Computed values

We ran r2SCAN on Ti3Ru (Fm-3m) (at 2.5 GPa) and found that its a is 6.286 angstrom, its density is 6.543 g/cm3, its mean NN distance is 2.722 angstrom, its shortest Ti nearest-neighbour distance is 2.722 angstrom, its longest Ti–X distance (X = first-shell neighbor) is 2.722 angstrom and its relative volume change is -1.524 %.
We ran LDA on RuNi2Ga (P4/mmm) and found that its minimum optical phonon frequency ω_min at the Γ point (imaginary modes negative) is 120.4 cm⁻¹.
We ran r2SCAN on monoclinic O₆SnSr₂Zr (C2/m) (keeping the Sr₂ZrTiO₆ lattice) and found that its incompressibility is 203 GPa.
We ran PBEsol+D3(BJ) on monoclinic CdHg₃Mg₄S₂Se₆ (Cm) (uniaxial strain ε = +2% along [010]) and found that its harmonic mean of the directional hole effective masses is 0.228 mₑ.
When trigonal Fe₇Ni₂ (P3̄m1) (+3.6% (0001) biaxial strain) is calculated with LDA, the net magnetization is 2.2 μ_B/atom.
When orthorhombic B₃InN₄ (Amm2) (-0.75% (010) biaxial strain) is calculated with HSE06, the calculated Eg^dir is 2.057 eV, the harmonic mean of the directional hole effective masses is 0.745 mₑ, the strain energy Es is 1.885 meV per atom and the avg. in-plane stress (+ = tension) is -4.017 GPa.
We ran OFR2 on Nb2Se (C2/m) (remark: doubtful: it includes the strain energy of another functional's geometry) and found that its formation enthalpy is -0.6 eV/atom.
We ran LDA (VWN) on tetragonal Ag₄Ge₃Sr (P4/mmm) and found that its N(E) within ~0.2 eV of EF is 0.375 states/eV per atom.
When tetragonal Cu₂MoPt₃ (P4/mmm) (+0.5% (001) biaxial strain) is calculated with PBEsol+SOC, the N(E) within ~0.2 eV of EF is 0.670 states/eV per atom.
We ran PBEsol on tetragonal CoGa₅Y (P4/mmm) (keeping the UCoGa₅ lattice) and found that its N(E) within ~0.2 eV of EF is 0.269 states/eV per atom.
We ran r2SCAN on orthorhombic AlGaNi₃Ta (Pmm2) and found that its N(E) within ~0.4 eV of EF is 0.649 states/eV per atom and its energy difference ΔE with respect to the Pmmm ordered configuration is 0.781 meV per atom.
When orthorhombic Ce₂FeGe₄ (Amm2) (uniaxial strain ε = -2% along [100]) is calculated with PBEsol, the longest Fe–X distance (X = first-shell neighbor) is 2.358 angstrom and the mean transverse strain ε_trans is 0.529 %.
We ran r2SCAN on tetragonal AuCs₅O₂Se (P4/mmm) and found that its spectral reflectance at 589 nm is 12.31 %, its index of refraction at 589 nm is 2.079, its k (589 nm) is 0.050, its index of refraction at 193 nm is 1.522 and its k (193 nm) is 0.956.
We ran PET-MAD-S 1.6 (machine-learned potential) on hexagonal In₅PdY₃ (P6̄2m) (uniaxial strain ε = -0.75% along [11̄00]) and found that its V/N is 24 Å³/atom.
When tetragonal O₆PtSr₂Ti (I4/m) is calculated with r2SCAN, the V/N is 12 Å³/atom.
We ran HSE06 on PbCdSn2S4 (P2/m) and found that its calculated energy gap is 0.0 eV.